F on O's site next to Nb on Hf's site in monoclinic HfO2 in P21/c (charge 0, spin 1, on the O site with 3 Hf at a mean 2.08 Å, about C1 symmetry, nucleus: Hf with 7 O at 2.02 to 2.26 Å, 3.92 Å from the atom with the most spin) was studied in r²SCAN on HSE06 geometries, where its net spin on the atom (in its Voronoi cell) equals 0.014 electrons.